Computed values

Crystal & Symmetry & Functional & Result \\
\hline
MnFe4 & Fmmm & DFT-r2SCAN & net magnetic moment 0.00 μB/atom \\
Gd5Pt3 & P63/mcm & DFT-r2SCAN & largest atomic moment 7.24 μB; magnetisation 2.23 T; size of the spin polarisation at Fermi level 31 %; lead of parallel spins over the best other order 6 meV per magnetic atom \\
Bi$_6$Zn$_2$Ru$_8$O$_{27}$ (021) surface & C2 & DFT-r2SCAN & surface energy 1.00 J/m2 \\
GaAl$_2$P$_3$ & Cc & G0W0@HSE06 & least direct gap by G0W0 from HSE06 3.07 eV; excess of the least direct gap over the band gap by G0W0 from HSE06 0.34 eV \\